Computed values

Rh2PtIn (space group I4/mmm), (100) surface, 6.0 Å film by HISS → work function φ 4.95 eV
Ti2TaFe (space group P4/mmm), (110) surface, 10.5 Å film by GGA-PBEsol → work function φ 4.40 eV
MnAl3, (100) film, about 9 Å thick, with Zn for the outermost Al by GGA-PBEsol → work function φ 4.06 eV
CuSr2Ge2, film with its surfaces parallel to the (010) planes, with a thickness of about 9 Å, orientation given in the ordered crystal's own axes by GGA-PBEsol → work function φ 2.91 eV